Computed values

formula  space group  functional  average nearest-neighbor distance around Au (CN = 2) [angstrom]  average nearest-neighbor distance around Ag (CN = 2) [angstrom]
AgAuGa2Se4  P2/m  r2SCAN  2.424  2.495